First-principles data

| formula | space group | functional | remark | result |
|---|---|---|---|---|
| BaMgSn2Te4 | P2/m | GGA-PBEsol | without LO-TO splitting | highest phonon wavenumber at q = 0 (without LO–TO splitting) 153 cm-1 |
| Ga3AlBN5 | #160 | r²SCAN | - | E_form -0.74 eV per atom |